First-principles data

## tetragonal Eu2Zn7Al (P-4m2, no. 115), [110] axis strained uniaxially by +2%
PBEsol+SOC results
remark: doubtful
density of states within about 0.2 eV of the Fermi level: 1.168 states/eV per atom

## trigonal TaMoSi2C4 (P3m1, no. 156)
DFT (r2SCAN) results
density of states within about 0.2 eV of the Fermi level: 0.397 states/eV per atom

## orthorhombic Au4AgSb (Cmmm, no. 65)
SG4 results
density of states within about 0.2 eV of the Fermi level: 0.294 states/eV per atom

## β-tin, [001] axis strained uniaxially by +2.4%
DFT (PBEsol) results
density of states within about 0.2 eV of the Fermi level: 0.471 states/eV per atom
mean Fermi velocity: 12.46 10⁵ m/s
uniaxial stress, positive in tension: 1.641 GPa

## hexagonal LiZnGe (P63/mmc, no. 194)
optB88-vdW results
density of states within about 0.2 eV of the Fermi level: 0.237 states/eV per atom

## cubic IrIn4 (Im-3m, no. 229)
TPSS results
remark: doubtful
density of states within about 0.2 eV of the Fermi level: 0.833 states/eV per atom

## orthorhombic KNp2Te6 (Immm, no. 71), under biaxial strain of +1% in the (001) plane
r²SCAN+SOC results
density of states within about 0.2 eV of the Fermi level: 0.583 states/eV per atom
largest orbital moment on one atom, in size: 1.468 μB

## trigonal TiV3In2Ge2 (P3m1, no. 156)
r²SCAN+rVV10 results
density of states within about 0.2 eV of the Fermi level: 0.851 states/eV per atom

## tetragonal NpAsS (P4/nmm, no. 129), under biaxial strain of +1% in the (001) plane
DFT (PBEsol) results
density of states within about 0.2 eV of the Fermi level: 1.809 states/eV per atom
spin polarisation near the Fermi level: 85.41 %
largest spin moment on one atom: 3.552 μB
energy relative to the unstrained cell: 3.279 meV/atom
mean in-plane stress, positive in tension: 2.687 GPa

## monoclinic Pd7Cu2 (C2/m, no. 12)
WC results
density of states within about 0.2 eV of the Fermi level: 1.306 states/eV per atom

## rhombohedral CaAgCl6 (R-3m, no. 166)
DFT-LDA results
density of states within about 0.2 eV of the Fermi level: 0.249 states/eV per atom

## Ta2CrRu (Fm-3m)
WC results
density of states within about 0.2 eV of the Fermi level: 0.304 states/eV per atom
mean Fermi velocity: 4.622 10⁵ m/s

## tetragonal LaAgGe2Al (I-4m2, no. 119)
PBEsol+D3 results
density of states within about 0.2 eV of the Fermi level: 0.337 states/eV per atom

## tetragonal Ti3MnFe2 (P4/mmm, no. 123)
optB88-vdW results
remark: doubtful
density of states within about 0.2 eV of the Fermi level: 0.631 states/eV per atom
largest spin moment on one atom: 0.308 μB

## NbAl6 (C2/m)
hybrid DFT (HSE06) results
density of states within about 0.2 eV of the Fermi level: 0.319 states/eV per atom

## HfPt2Se5Te (P3m1)
MS-B86bl results
density of states within about 0.2 eV of the Fermi level: 0.123 states/eV per atom